First-principles data

tetragonal AgBiSTe [P4/nmm, no. 129], (100) surface plane, 11.7-Å-thick slab
functional: LDA
E_vac − EF: 5.1 eV

orthorhombic LaYNi2Ge4 [Amm2, no. 38], (110) surface plane, 7.4-Å-thick slab
functional: SevenNet-0 (machine-learned potential)
γ_surf: 1.0 J m⁻²

NiSe2 [I41/amd]
functional: r2SCAN
average DOS within approximately ±0.4 eV of the Fermi level: 0.431 states/eV per atom

monoclinic YGaO3 [C2/c, no. 15], sulfur dopant on an oxygen site (site 1 of 3), substitution level 1/24
functional: DSH
calculated largest gap near EF: 5.789 eV
calculated occupied-unoccupied gap: 5.789 eV

tetragonal Ti3Ni [P4/mmm, no. 123]
functional: LDA
average DOS within approximately ±0.4 eV of the Fermi level: 1.194 states/eV per atom

monoclinic Sr3Au4Al2 [C2/m, no. 12], (010) surface plane, 9.1-Å-thick slab
functional: r2SCAN
E_vac − EF: 3.2 eV

cubic BaAuGe [P213, no. 198], antimony dopant on a germanium site, substitution level 1/8
functional: PBEsol
substitution energy: -0.2 eV

Ta4W3 [Cm], (010) surface, 8.0 Å film
functional: PBEsol
calculated bandgap: 0.0 eV

Mo5Al3 [I4/mcm]
functional: PET-MAD-S 1.6 (machine-learned potential)
volume: 15 Å³ per atom

orthorhombic Mg2CuNiGe2 [Ibam, no. 72], (010) surface plane, 12.3-Å-thick slab
functional: r2SCAN
average DOS within approximately ±0.2 eV of the Fermi level: 0.534 states/eV per atom

Ga3AlP2As2 [Pm]
functional: HSE06
directional harmonic mean hole mass ⟨1/mh*⟩⁻¹: 0.250 mₑ

orthorhombic Ca2Ga2O5 [Ima2, no. 46], lead dopant on a calcium site, substitution level 1/8
functional: vdW-DF2
remark: doubtful: it includes the strain energy of another functional's geometry
substitution energy: 4.8 eV

orthorhombic RbBeF3 [P212121, no. 19]
functional: HSEsol
CBM effective mass: 0.58 mₑ

TiFePt2 [I4/mmm], (100) surface, 5.8 Å film
functional: PBEsol+DMFT
largest local d moment surviving at long times in the paramagnet: 2.718 μ_B
largest equal-time local magnetic moment of any d shell: 2.858 μ_B

tetragonal Sr4Pd4Au4As4BiSb3 [I4mm, no. 107]
functional: r2SCAN
average DOS within approximately ±0.4 eV of the Fermi level: 0.402 states/eV per atom
ΔH_mix relative to SrPdAuAsSb (P4/nmm) and SrPdAuAsBi (P4/nmm): -2.518 meV/atom

In4HgTe3 [P2/c], Bi substituting for Te (site 2 of 3), 1 in 12
functional: HSE06
average DOS within approximately ±0.4 eV of the Fermi level: 0.323 states/eV per atom

orthorhombic Ru2NiAg [Cmmm, no. 65], indium dopant on a ruthenium site, substitution level 1/18
functional: PET-OMAD-S (machine-learned potential)
substitution energy: -1.2 eV

α-lithium oxide, (311) surface plane, 5.5-Å-thick slab
functional: MACE-MPA-0 (machine-learned potential)
γ_surf: 1.3 J m⁻²

cubic In3Sn [Pm-3m, no. 221]
functional: r2SCAN+SOC
formation enthalpy: 0.1 eV atom⁻¹

In3Al3As2Sb4 [Cm], neutral Al vacancy (next to 1 As and 3 Sb), 36-atom cell
functional: r2SCAN
average outward relaxation of the first-neighbor shell around the defect: -0.529 Å
maximum host-atom displacement: 2.325 Å

Ag3CuAl2, (110) thin film, film thickness ~9 Å, plane indexed on the ordered lattice
functional: BEEF-vdW
remark: doubtful
average DOS within approximately ±0.2 eV of the Fermi level: 0.316 states/eV per atom

orthorhombic TiSi3O8 [Pmmm, no. 47], neutral oxygen vacancy defect (site 4 of 4), 36-atom cell, chemical potentials of the pure elements
functional: MS-B86bl
remark: doubtful: it includes the strain energy of another functional's geometry
defect formation enthalpy ΔHf: 4.9 eV

orthorhombic InAlS2 [Pnma, no. 62]
functional: rev-vdW-DF2
volume: 24 Å³ per atom

orthorhombic La2WN4 [Fddd, no. 70], (010) surface plane, 8.0-Å-thick slab
functional: HSE06
γ_surf: 1.4 J m⁻²

Co2Pt3Ni4 [C2/m]
functional: PBEsol
bulk modulus K: 247 GPa

Ca2SCl2 [P-3m1]
functional: rVV10
volume: 26 Å³ per atom

cubic Mn2FeGa [Fm-3m, no. 225], neutral gallium vacancy defect, calculated in a cell of 32 atoms
functional: mBEEF
average DOS within approximately ±0.4 eV of the Fermi level: 0.728 states/eV per atom
spin polarization near EF: 24.09 %
net spin magnetization integrated over the cell: 61.78 μ_B
max. atomic spin moment ms: 3.323 μ_B

monoclinic Pt5Cu [C2/m, no. 12], (110) surface plane, 5.3-Å-thick slab
functional: SevenNet-l3i5 (machine-learned potential)
γ_surf: 1.5 J m⁻²

monoclinic In2GaSe3 [C2/m, no. 12]
functional: HSE06+D3(BJ)
calculated largest gap near EF: 1.723 eV
calculated occupied-unoccupied gap: 1.723 eV

CdZn4S2Te3 [R3m], (11-20) surface, 6.2 Å film
functional: HSE06
average distance from each atom to its closest neighbor: 2.442 Å
z_max − z_min of the slab's atomic positions: 4.755 Å
min. internuclear distance: 2.261 Å

orthorhombic Fe2Co3PtNi2 [Cmmm, no. 65]
functional: HSE06
remark: doubtful: the cell isn't fully relaxed
average DOS within approximately ±0.4 eV of the Fermi level: 0.326 states/eV per atom
spin polarization near EF: -44.29 %
max. atomic spin moment ms: 3.405 μ_B

GeBiSbTe4 [P2], neutral Te interstitial, 28-atom cell, from the pure elements
functional: r2SCAN+SOC
remark: doubtful: it includes the strain energy of another functional's geometry
defect formation enthalpy ΔHf: 0.7 eV